Computed values

Formula & Space group & Case & Theory & Remark & Result \\
\hline
the aqueous equilibrium [Zn(C10H12N2O8)]²⁻ + H2O ⇌ [Zn(C10H12N2O8)(OH)]³⁻ + H⁺ & - & ligand, in any protonation state: ethylenediaminetetraacetate & ωB97M-V/SMD//B3LYP-D4 with 12 explicit outer waters & this method missed its lab check; the method's mean absolute error on like measurements is 1.6 log units & −log K_a at 25 °C 12.4; standard Gibbs free energy change for the reaction at 25 °C 70.8 kJ mol⁻¹ \\
(100)-oriented orthorhombic Hf0.5Zr0.5O2 on amorphous SiO2 & - & Hf atom (bonded to 2 F at 1.92 to 2.14 Å and 4 O at 1.95 to 2.25 Å; bonded to the added F; 0.9 Å into the orthorhombic Hf0.5Zr0.5O2 from the interface) at an O vacancy with added 2 F (charge 0; at the interface) in a stack & HSE06 hybrid DFT & one small model of the interface; the alloy is an ordered stand-in & Hf IAO charge (ground state) 1.64 e \\
HfSiO4 & I41/amd & Al on Si's site next to P on Si's site, charge -1, spin 1/2, about C1 symmetry, nucleus: O with 1 P at 1.60 Å and 2 Hf at 2.24 to 2.27 Å, 1.6 Å from the atom with the most spin & PBEsol on HSE06 geometries & this charge is never the stable one & ¹⁷O isotropic hyperfine coupling constant -16.7 MHz; anisotropic ¹⁷O hyperfine coupling constant b (A∥ = a + 2b) -3.87 MHz; ¹⁷O nuclear quadrupole coupling e²Qq/h -5.52 MHz; integrated spin magnetization in the atom's Voronoi volume 0.025 electrons \\
second intermediate in the aqueous cleavage of the Sn-O bond of Sn(OH)3-OSi(OH)3 (a cluster model of a silicate of Sn) by HF2⁻ & - & 3 further explicit waters, etchant at 1 mol/L, a path on which the metal first binds the new group; at this point: with the bond whole and a new group other than water on the metal & B3LYP-D4/C-PCM & - & Sn–O_LG distance (LG: leaving group) 2.263 Å \\
migration of Cu atoms along the symmetric Σ7 [-111] tilt grain boundary on the (321) plane in fcc Ir & - & - & RPBE & the same calculation in r2SCAN missed its lab check & Q = E_f + E_m along [-111] (E_f = 0 if no defect must form) 2.41 eV; Q = E_f + E_m along [1-45] (E_f = 0 if no defect must form) 2.47 eV; activation energy difference relative to bulk diffusion, along the easiest direction -1.40 eV; Q_gb,min − Q_bulk + E_seg -1.55 eV \\
isolated Pt adatom at the B-type step (triangular microfacet) on Os(0001) & - & - & r2SCAN+rVV10 & - & relative energy of the lower-edge step site (terrace = 0) -0.763 eV \\
thermal ALD of NiSi on Ni/Si-terminated NiSi(010) (axes b < a < c) from Ni(EtCp)2, then SiH2I2 & - & doses: 10 Pa for 2 s then 100 Pa for 10 s, with 5 s purges & a mean-field microkinetic model on r2SCAN+rVV10//rev-vdW-DF2 (worse than guessing on published processes) & this model missed its lab check; growth from the precursor alone may be false; the model has no sink for the precursor's carbon, so any that stays limits growth; some by-products' volatility is assumed; no growth of NiSi, with solid C favoured; that may be false, as this functional puts deposition too far uphill & net number of Ni atoms deposited per unit area per cycle at 200 °C 0.00 atoms/nm²; net number of Si atoms deposited per unit area per cycle at 200 °C 0.00 atoms/nm² \\
beta-Si3N4 & P63/m, no. 176 & defect pair of Mg incorporated on the Si sublattice and Ti incorporated on the Si sublattice (MgSi–TiSi), total spin moment of 0 μB in the 0 charge state and 1 μB in the -1 charge state, with a metastable structure in the -1 charge state & DD-r2SCAN & one vibration describes it poorly; such values missed their lab check & effective phonon energy ħΩ in charge state 0, along the 0/-1 configuration coordinate 91 meV; Huang–Rhys factor in charge state -1, starting from the geometry of charge state 0 89; effective phonon energy ħΩ in charge state -1, along the 0/-1 configuration coordinate 37 meV \\
α-cristobalite SiO2(101) with 4.9 single silanols per nm² & - & band of the Mo-N stretch of N bonded to two C and Mo (3 modes per cell) at the reacting site before the step O-Mo(NMe2)3* → O-MoH(NMe2)2* + MeN=CH2 (earlier: Mo(NMe2)4 binds at O-H and loses NMe2 as HNMe2), 1.6 nm² cell & GGA-PBEsol & such values missed their lab check in r2SCAN+rVV10; less sure, as it couples to atoms that were held & harmonic vibrational frequency (intensity-weighted average) 530 cm-1 \\
substrate-free Hf0.5Zr0.5O2 film 6 cation layers thick, cut parallel to the (001) plane of the monoclinic P21/c crystal & - & Hf and Zr planes in alternation, 2×1 cell, bare slab, 2 Sc substituted for Hf and 1 O vacancy per 53 Å² cell, dopants in the next-to-surface cation layer of the pre-doping lower-vacuum-level face & LDA on r2SCAN+rVV10 geometries & the same calculation in r2SCAN+rVV10 missed its lab check & segregation energy relative to the film midplane, with E_seg < 0 meaning segregation is favourable -0.132 eV per Sc \\
the reactant complex of the gas-phase ligand exchange MoO2(acac)2 + BCl3 → MoO2(acac)Cl + BCl2OC(CH3)(CHC(CH3)(O)) & - & singlet; acac: acetylacetonate & ωB97X-D3(BJ) (ωB97X-V for some structures) & - & S − ΣS(free reactants) at 298 K, 1 bar -187.7 J/(mol K) \\
t-phase Hf0.5Zr0.5O2 (P42/nmc) with 3.12% Zn (cation-site basis) and 1.56% compensating O vacancies (O-site basis) & - & on a (111) polar-phase template at 0% epitaxial strain, in its own energetically favored orientation, one Zr16Hf15ZnO63 quasirandom configuration & HSE06 on r2SCAN+rVV10 geometries & not checked against measurements & E_HOMO − E_HOMO(polar Pca2_1 film), anion-aligned -0.18 eV; conduction band edge relative to that of the polar Pca21 film, with levels aligned at the anions 0.39 eV \\
wurtzite GaN & P63mc & Ca on Ga's site next to Mn on Ga's site, charge 0, spin 3/2, about Cs symmetry & r2SCAN on HSE06 geometries & - & sum of Ca atomic spin populations 0.00 electrons; sum of Ga atomic spin populations 0.12 electrons; sum of Mn atomic spin populations 2.84 electrons; sum of N atomic spin populations 0.04 electrons \\
C substituting for Si at the metastable form of the coincidence interface of Si-terminated NiSi2(111) with N-terminated TiN(111) & - & one solute per 0.88 nm² of interface, lattice-matched at 7:12 surface cells with a 10.9° twist, mismatch strain of -2.8% and -2.8% taken up by TiN & RPBE & the same calculation in r2SCAN missed its lab check; an idealized interface, with no sites tried inside the TiN; the clean interface may be only metastable; the conductor would break within itself first; the fracture surfaces are metastable & Δ(2γ_int) per solute atom in the Rice-Wang model, solute on the NiSi2 fracture surface (negative = embrittling) 0.42 eV \\
baddeleyite (ZrO2) & - & defect pair of Al incorporated on the Zr sublattice and Al incorporated on the Zr sublattice (AlZr–AlZr), charge -1, spin 1/2, about C1 symmetry, nucleus: Zr with 7 O at 2.09 to 2.25 Å, 3.42 Å from the atom with the most spin & PBEsol on HSE06 geometries & this charge is never the stable one; the sign means little, as η is near 1 & ⁹¹Zr quadrupole coupling constant C_Q 24.6 MHz \\
silicon vacancy close to the interface between an Al2O3 overlayer and 4H-SiC(0001) & - & Al2O3 on Si-face 4H-SiC(0001), interface 1, 5.9 Å deep in the 4H-SiC, site with 4 C neighbours & r2SCAN meta-GGA & one site in one model; the defect moves or rebonds away from this site; the same calculation in HSE06 missed its lab check & U_eff (q = +1) 0.69 eV; U_eff (q = 0) -0.44 eV; U_eff (q = -1) 0.80 eV \\
amorphous In-Ga-Zn-O (In:Ga:Zn = 1:1:2) & - & O atom (neighbours Ga at 1.91 Å (which has 3 O), Zn at 2.11 Å (4 O), In at 2.12 Å (5 O), In at 2.31 Å (6 O); 2.36 Å from the defect) at an O vacancy (charge 0; the missing O was bonded to 1 In, 1 Ga and 1 Zn; nearest metals Ga at 1.4 Å, In at 1.8 Å, Zn at 2.4 Å, Zn at 3.2 Å and Zn at 3.3 Å) & LAK with a full core hole on r2SCAN geometries & such values missed their lab check; a learned potential made the glass & O K-edge NEXAFS onset shift referenced to the same atom without the defect -0.10 eV; shift in the center of gravity of the O K-edge absorption relative to the same atom without the defect 0.10 eV \\
a-In-Zn-O (cation ratio In:Zn = 1:1) & - & O atom (of a hydroxyl; neighbours Zn at 1.98 Å (which has 3 O), In at 2.30 Å (6 O), Zn at 2.40 Å (5 O); H at 0.991 Å; 0.99 Å from the defect) at interstitial H (charge -1; as a hydroxyl; nearest metals Zn at 2.3 Å, In at 2.5 Å, Zn at 2.5 Å, Zn at 2.7 Å and In at 3.0 Å) & r2SCAN ΔSCF & a learned potential made the glass; it may ionize in a larger cell; metals trap two of the electrons, and in HSE06 such forms are almost never as stable as charge +1; includes a lasting rearrangement of the glass; without the cell's charged background, about 0.2 eV higher per unit of positive charge & O 1s BE shift vs. mean O BE of the defect-free film 0.52 eV \\
alpha-MoO3 & Pnma, no. 62 & interstitial Al (Al_i) & r2SCAN+rVV10 & a lower state may be missing & unpaired electron count at charge +3 0.0; unpaired electron count at charge +2 1; unpaired electron count at charge +1 0.0 \\
ferroelectric Pca2_1 ZrO2(001) film sandwiched between Ti-terminated TiN(111) electrodes under short-circuit conditions & - & 8 cation planes thick, rock-salt TiN strained to fit the film, abrupt single-domain model, polarization counted from cubic fluorite, with 1 O added for each outermost cation at its top interface, polarized toward the top interface, at the interface that the polarization points away from & r2SCAN+rVV10 & not checked against measurements & distance between the film's outermost cation plane and the first electrode plane 2.81 Å; buckling of the first electrode layer 0.16 Å; net Bader charge on the half of the electrode adjacent to the interface 6.09 e/nm²; mean Bader charge on the outermost oxygen atoms of the film -1.41 e; height of the film's outermost O atom relative to its last cation plane 1.67 Å \\
the first transition state in the aqueous cleavage of the Si-Si bond of Si(SiH3)2(OH)-SiH3 (a cluster model of silicon) by OH⁻ & - & no further explicit waters, etchant at 1 mol/L, associative path; at this point: Si-O forms and H transfer & ωB97M-V/SMD//B3LYP-D4 & - & WBI of the Si–Si bond to the leaving group 0.94; IAO partial charge of the central Si 0.60 e; IAO-derived partial atomic charge on the Si being displaced 0.34 e; forming-bond Si–O Wiberg index 0.15 \\
a-In-Ga-O (cation ratio In:Ga = 3:1) & - & In atom (neighbours O at 2.08, 2.09, 2.13, 2.21, 2.21 and 2.64 Å; nearest metal Ga at 3.25 Å; 2.59 Å from the defect) at interstitial H (charge +1; as a hydroxyl; nearest metals Ga at 2.2 Å, In at 2.6 Å, In at 2.6 Å, In at 2.7 Å and In at 2.7 Å) & HSE06 ΔSCF on r2SCAN geometries & not checked against measurements; a learned potential made the glass; without the cell's charged background, about 0.2 eV higher per unit of positive charge & In 3d BE shift vs. mean In BE of the defect-free film 0.35 eV \\
amorphous Ga-Zn oxide (Ga:Zn = 2:1) & - & O atom (bonded to 3 Ga; 3.35 Å from the defect) at an O vacancy (charge 0; the missing O was bonded to 2 Ga and 1 Zn; nearest metals Ga at 1.7 Å, Zn at 1.7 Å, Ga at 2.4 Å, Ga at 3.2 Å and Ga at 3.5 Å) & HSE06 on r2SCAN geometries & such values missed their lab check; a learned potential made the glass & oxygen-17 quadrupolar coupling C_Q 4.52 MHz \\
bare alpha-Al2O3 (0001) & - & surface Al atom (bonded to 3 O, and to F of the adsorbate; 0.3 Å above the adsorbate-free surface's top heavy atom; Al-O 1.68 to 1.78 Å, Al-adsorbate F 1.89 Å) beside intact adsorbed SF4, at a coverage of 0.73/nm² & PBEsol ΔSCF on r2SCAN+rVV10 geometries & its lab check passed, but had no case like this; partly dissociated, with a bond stretched by over 18%; at best metastable, as a reacted form is lower & Al 2p3/2 core-level shift with respect to the substrate line 0.81 eV \\
wet-etch step in which H2SO4 in water breaks the W-O bond of the WO3 cluster model WO2(OH)-OWO2OH & - & 3 additional explicit water molecules, 1 M preassociated etchant, incoming ligand binds to the metal first & r2SCAN-D4/SMD//B3LYP-D4 & this method missed its lab check; the change with temperature is unreliable; the metal has fewer neighbors than in many solids, so may react far more easily than its film; the metal may hold too few waters; ωB97M-V's barriers on metals are below measured ones; forms with a further bridge, which can be much lower, were left out & lg(k/s⁻¹) per bond from Eyring theory at 80 °C and c(preassociated etchant) = 1 mol/L 7.2; lg(k/s⁻¹) per bond from Eyring theory at 160 °C and c(preassociated etchant) = 1 mol/L 8.3 \\
diamond (C) & - & substitutional Sr (SrC), charge state +1, 3 unpaired electrons, free-carrier scattering neglected, defect concentration 1 × 10²⁰ cm⁻³ & PBEsol (partly with r2SCAN force constants) + T-matrix and Boltzmann transport & the same calculation in r2SCAN missed its lab check on dopants that give free carriers; leaves out scattering by the defect's spin or reorientation; from a small supercell, whose images affect the defect strongly & average rate of phonon scattering by defects at 4 THz 240 ns⁻¹; average rate of phonon scattering by defects at 6 THz 210 ns⁻¹; average rate of phonon scattering by defects at 8 THz 47 ns⁻¹; average rate of phonon scattering by defects at 12 THz 74 ns⁻¹; average rate of phonon scattering by defects at 16 THz 150 ns⁻¹; average rate of phonon scattering by defects at 24 THz 150 ns⁻¹ \\
4H-SiC & - & defect pair of S incorporated on the C sublattice and interstitial N (S_C–N_i), 4H polytype, charge +1, on the C site with 4 Si at 1.88 to 1.90 Å, atom: N with 1 C at 1.43 Å and 2 Si at 1.64 to 1.90 Å, part of the defect & HSE06 ΔSCF on r2SCAN geometries & such values missed their lab check & N 1s BE shift referenced to the nitrogen-on-carbon defect with charge +1 -2.23 eV \\
O vacancy near the interface of SiO2 on Si3N4 (model 2) & - & 5.4 Å from interface 1 in a-SiO2, coordinated by 2 Si, E_F at the a-Si3N4 VBM, chemical potential referenced to O2 molecules & HSE06 hybrid DFT & one site in one model; its rebonding leaves an atom further out short of a bond; not checked against measurements & ΔH_f (q = +2) 4.66 eV \\
vapor-phase oxidative addition (OA) step RhCl3 + Cl2 → RhCl5 & - & - & PBE0-D3(BJ)//ωB97X-D3(BJ) & the same calculation in ωB97M-V missed its lab check on activation energies; a ground state's spin is unsure; part of the path wasn't followed, so the barrier may be higher & enthalpic barrier at 298 K from infinitely separated reactants along the triplet reaction path 4.6 kJ mol⁻¹ \\
bare cubic TaN(100) & - & recoil ejection of N from the surface, kick 25° from the outward normal at a random open azimuth to the N atom, which has 5 N-Ta bonds to the surface and is outermost, 0.77 nm² cell at 0 K, one trajectory after a recoil of 10.02 eV & r2SCAN molecular dynamics & - & potential energy change ΔV at 5.43 fs along the trajectory 0.81 eV; potential energy change ΔV at 10.38 fs along the trajectory 2.24 eV; potential energy change ΔV at 15.91 fs along the trajectory 4.08 eV; potential energy change ΔV at 23.6 fs along the trajectory 5.65 eV; potential energy change ΔV at 35.5 fs along the trajectory 6.70 eV; potential energy change ΔV at 50.67 fs along the trajectory 7.16 eV \\
oxygen vacancy in amorphous In–Al–Zn–O (In:Al:Zn = 3:1:2) & - & - & HSE06 (relaxed in HSE06) & a learned potential made the glass; probably too shallow; leaves out levels buried in the valence band; some of its traps are shallow in r2SCAN, and may ionise in a larger cell & standard deviation over sites of the occupied Kohn-Sham defect level, charge 0 0.43 eV \\
a Si vacancy with added 4 H near the interface of SiO2 on the polar faces of 4H-SiC & - & 0.7 Å into the 4H-SiC from interface 1, the Si face, (0001), of 4H-SiC against SiO2 & TASK & one site in one model; one charge is only metastable; its depth differs with its charge; the same calculation in HSE06 missed its lab check & +1/0 CTL referenced to the 4H-SiC VBM -4.04 eV \\